bare monoclinic HfO2(001), surface Hf atom (bonded to 6 O, and to F of the adsorbate; 1.1 Å below the adsorbate-free surface's top heavy atom) beside reacted BF3 (split into BF2 (on Hf and O) and F (on Hf)), coverage 0.95 per nm²; PBEsol ΔSCF on r2SCAN+rVV10 geometries (remark: its lab check passed, but had no case like this; the surface is metastable, as it has a lower form; its calibration, in a metal, may not carry over; other products may be lower; less sure for a transition metal in a compound); Hf 4f7/2 BE (vs. E_vac of the adsorbate-free surface, one-point calibration to experiment): 21.80 eV